Compound & System & Theory & Surface energy [J/m²] \\
\hline
rock salt tin selenide & (110) surface, thickness t = 10.5 Å & PET-OMat-S (machine-learned potential) & 0.36 \\